Simulation summary

crystal	symmetry	case	functional	adsorption energy of CO by HSE06 [eV]
half-Heusler ScPtSb	F-43m	(110) surface, slab: large	the study of adsorption in HSE06 (starting from r²SCAN's structures)	-1.43
(010) Nb6I13F surface	C2221, orthorhombic	-	the study of adsorption in HSE06 (starting from r²SCAN+rVV10's structures)	-0.68